First-principles data

Q: What does r2SCAN shifted to the HSE06 gap give for YRuO3 (space group Pnma)?
A: The calculated offset of the absorption onset above the band gap is 0.04 eV, the photon energy at which the direct absorption coefficient reaches 10 μm⁻¹ is 1.96 eV, the direct contribution to the absorption coefficient at 589 nm is 42 per μm and the ideal solar conversion efficiency of a 0.5 micron thick PV cell without phonon-assisted absorption is 25.4 %.

Task: estimate the r2SCAN+rVV10 result for RbBaVSe4 (space group P21/m, no. 11).
Answer: mean Bader effective charge Q_B of Rb 0.83 e, mean Bader effective charge Q_B of Ba 1.45 e, mean Bader effective charge Q_B of V 1.42 e and mean Bader effective charge Q_B of Se -0.93 e

Task: estimate the r2SCAN+rVV10 result for LaRhBr (space group R-3m).
Answer: absorptive part of the interband relative permittivity at 3 eV 11 and absorptive part of the interband relative permittivity at 5 eV 7.6

Q: What does r2SCAN give for Nb6RhIr (space group Pm-3, no. 200)?
A: The absorptive part of the interband relative permittivity at 0.5 eV is 100, the absorptive part of the interband relative permittivity at 0.75 eV is 80, the absorptive part of the interband relative permittivity at 1 eV is 64, the absorptive part of the interband relative permittivity at 1.25 eV is 50, the absorptive part of the interband relative permittivity at 1.5 eV is 51 and the absorptive part of the interband relative permittivity at 2 eV is 36.

Task: estimate the r2SCAN result for Ti6RuRh5 (space group Immm, no. 71).
Answer: absorptive part of the interband relative permittivity at 0.5 eV 126, absorptive part of the interband relative permittivity at 0.75 eV 49, absorptive part of the interband relative permittivity at 1 eV 26, absorptive part of the interband relative permittivity at 1.25 eV 21, absorptive part of the interband relative permittivity at 1.5 eV 19 and absorptive part of the interband relative permittivity at 2 eV 15

Q: What does r2SCAN+U give for LiCu2BP2O8(OH)2 (space group P212121)?
A: The AFM ordering temperature (T_N) is 7.4 K, the mean-field ordering temperature is 17 K, the Curie-Weiss temperature θ_CW is -8.2 K, the spin-wave bandwidth is 11 meV, the maximum magnon velocity is 1.5 km s⁻¹ and the minimum spin-wave velocity is 1.1 km s⁻¹.

Task: estimate the r2SCAN result for Ca2MgZn5 (space group Cmcm).
Answer: R at λ = 450 nm 59 %, R at λ = 550 nm 70 %, R at λ = 633 nm 75 % and R at λ = 650 nm 76 %

Q: What does r2SCAN give for TiNi12Al3 (space group P4/mmm, no. 123)?
A: The average Bader volume per Ti atom is 8.7 Å3, the average Bader volume per Ni atom is 12.8 Å3 and the average Bader volume per Al atom is 5.0 Å3.

Task: estimate the r2SCAN+rVV10 result for Ba8Sb5S (space group I-4, no. 82).
Answer: first-neighbor distance r(Ba–S) 3.31 angstrom and first-neighbor distance r(Ba–Sb) 3.44 angstrom

Q: What does r2SCAN give for TiVFeRu (space group P4mm, no. 99)?
A: The heat of formation is -0.3 eV per atom.

Task: estimate the r2SCAN result for Pt2Ag8Au (space group C2/m, no. 12).
Answer: mean Bader effective charge Q_B of Pt -0.39 e, mean Bader effective charge Q_B of Ag 0.14 e and mean Bader effective charge Q_B of Au -0.33 e

Task: estimate the r2SCAN result for Zr2MoRh (space group Fm-3m, no. 225).
Answer: plasma energy 5.34 eV, rms electron group velocity at E_F 5.19 ×10⁵ m/s and product of resistivity and mean free path 10.2 ×10⁻¹⁶ Ω m²

Task: estimate the r2SCAN result for PrSc(BO3)2 (space group R-3).
Answer: average volume per atom 12 Å³ per atom

Q: What does r2SCAN+rVV10 give for Cs2CaYbAs2 (space group P-4m2, no. 115)?
A: The average Bader volume per Cs atom is 41.7 Å3, the average Bader volume per Ca atom is 15.5 Å3, the average Bader volume per Yb atom is 20.2 Å3 and the average Bader volume per As atom is 48.1 Å3.

Task: estimate the r2SCAN result for MgNi6Ga5 (space group Cmmm, no. 65).
Answer: average Bader volume per Mg atom 4.9 Å3, average Bader volume per Ni atom 13.1 Å3 and average Bader volume per Ga atom 12.5 Å3

Task: estimate the r2SCAN result for La2Ni3RuGa4 (space group P-4m2, no. 115).
Answer: lightness (L*) 81, a* coordinate in CIELAB color space -3, CIELAB b* 11 and CIELAB chroma C* 11

Task: estimate the r2SCAN result for TaNbWRu (space group F-43m, no. 216).
Answer: absorptive part of the interband relative permittivity at 0.5 eV 26, absorptive part of the interband relative permittivity at 0.75 eV 50, absorptive part of the interband relative permittivity at 1 eV 51, absorptive part of the interband relative permittivity at 1.25 eV 49, absorptive part of the interband relative permittivity at 1.5 eV 49 and absorptive part of the interband relative permittivity at 2 eV 45

Q: What does r2SCAN give for CaYPt2 (space group Amm2, no. 38)?
A: The calculated E_g (with SOC) is 0.00 eV.

Task: estimate the r2SCAN result for In2Sn3S7 (space group P21/m, no. 11).
Answer: bulk/shear modulus ratio 1.64, v_l 3.81 km s⁻¹, shear-wave speed c_s 2.21 km s⁻¹, mean sound speed 2.45 km s⁻¹, characteristic Debye temperature Θ 256 K and minimum lattice contribution to the thermal conductivity 0.56 W/m·K

Task: estimate the r2SCAN result for Sc4Ni2Ga5 (space group P2/m, no. 10).
Answer: average volume per atom 17 Å³ per atom

Q: What does r2SCAN+rVV10 give for PbEr2Se4 (space group Pnma)?
A: The VB1–VB2 splitting is 0.06 eV.

Task: estimate the r2SCAN result for Ca3Au8Ga3 (space group C2/m, no. 12).
Answer: C46 -3.3 GPa

Q: What does r2SCAN give for CaAlGe2 (space group P-3m1, no. 164)?
A: The ε′(633 nm) is 21 and the dielectric loss factor ε″ at 633 nm wavelength is 11.

Task: estimate the r2SCAN+rVV10 result for Y4GaSbTe2 (space group P2/m, no. 10).
Answer: 5s orbital population per Sb atom (occupied states) 1.5, mean energy of the filled antimony 5s states measured from the Fermi level -9.56 eV, 5p orbital population per Sb atom (occupied states) 3.9, mean energy of the filled antimony 5p states measured from the Fermi level -2.60 eV, 5s orbital population per Te atom (occupied states) 1.6 and mean energy of the filled tellurium 5s states measured from the Fermi level -12.14 eV